First-principles data

formula  space group  case  theory  result
PbSnO2  P21/m  sheet, 1 layer  rev-vdW-DF2  energy of cleavage 0.35 J/m^2
hexagonal SnMoS4  P-6m2  Sn_i⁰ defect, pure-element reservoirs, 24-atom supercell  LDA  E_form 1.04 eV
orthorhombic ordered W0.5Mo0.5Te2  Pmmn  -  rev-vdW-DF2  lattice constant a 3.536 angstrom; lattice parameter b 14.08 angstrom; lattice constant c 6.125 angstrom; D_calc 8.605 g/cm^3; average distance from each atom to its closest neighbor 2.733 angstrom; average interlayer spacing 7.042 angstrom
monoclinic GaAlB2N4  Cm  -  PET-OMat-S+D3(BJ) (machine-learned potential)  ΔH_f -0.87 eV atom⁻¹